Calculated properties

Compound, Symmetry, Method, Remark, Energy of mixing from KC2N2I and KC2N2Br in the C2/m structure [meV/atom]
K2C4N4IBr, C2/m, GGA-PBEsol, doubtful: the cell and its end members may not have kept one structure, 0.793